DFT results

orthorhombic Y₂MnV₃Al₄C₂ (Fmmm, no. 69) was studied in PBEsol (remark: not the ground state), where its density of states within about 0.4 eV of the Fermi level equals 0.648 states/eV per atom, its spin polarisation near the Fermi level equals 0.18 %, its shear modulus (Hill average) equals 76.63 GPa, its Young's modulus (Hill average) equals 192.9 GPa, its largest spin moment on one atom equals 1.386 μB and its Poisson's ratio (Hill average) equals 0.259.
monoclinic MgV₂S₄O₂ (Cm, no. 8) was studied in PBEsol, where its elastic Debye temperature equals 278.7 K.
trigonal PtAg (P3̄m1, no. 164) was studied in r2SCAN, where its resistivity from phonons at 300 K (in the basal plane) equals 6.404 μΩ cm, its resistivity from phonons at 300 K (along c) equals 7.662 μΩ cm, its electron-phonon coupling constant λ equals 0.294 and its electrons' mean free path at 300 K equals 15.76 nm.
Within LDA, rhombohedral In₂Al₅As₇ (R3m, no. 160) (keeping the In₂Al₅P₇ lattice) is found to have a computed smallest direct gap of 1.369 eV.
orthorhombic TiSi₃C₄ (Pmm2, no. 25) ((001) plane strained biaxially by -0.5%) was studied in r2SCAN, where its energy relative to the unstrained cell equals 0.617 meV/atom and its mean in-plane stress, positive in tension equals -1.807 GPa.
Within HSE06+D3(BJ), ZrS2 (R-3m) (+2% biaxial strain in the (0001) plane) is found to have a computed smallest direct gap of 2.255 eV.
rhombohedral KAl₂BiO₆ (R3, no. 146) (at 8 gigapascals) was studied in r2SCAN, where its lattice constant a equals 5.208 Å, its lattice constant c equals 13.39 Å, its density equals 6.302 g/cm³, its mean distance to the nearest neighbour equals 1.946 Å and its mean distance from the Al site to its 6 nearest neighbours equals 1.923 Å.
Within PBEsol, tetragonal Bi₃O₄Br (P4/mmm, no. 123) is found to have a bulk modulus of 67 GPa.